| compound | symmetry | case | method | remark | result |
|---|---|---|---|---|---|
| cubic silicon (Si) | Fd-3m | W interstitial at the vacancy-type Frank partial, Burgers vector 1/3⟨111⟩, line along ⟨110⟩, fault plane (111), core structure: 5/7 ring, with every atom fourfold, one defect per 15.4 Å of line | HSE06 on r2SCAN geometries | the same calculation in r2SCAN missed its lab check | binding energy to the dislocation (positive if they attract, Fermi level 0.17 eV above the valence band) 1.53 eV; binding energy to the dislocation (positive if they attract, Fermi level 0.92 eV above the valence band) 1.74 eV |
| cubic indium(III) phosphide (InP) | F-43m | substitutional Ge on the In site at a perfect screw dislocation, Burgers vector 1/2⟨110⟩, line along ⟨110⟩, core structure: glide set, reconstructed with a double period, one defect per 16.7 Å of line | dielectric-dependent r2SCAN hybrid on r2SCAN geometries | the same calculation in r2SCAN missed its lab check in Si | binding energy to the dislocation (positive if they attract, charge +1) 0.33 eV |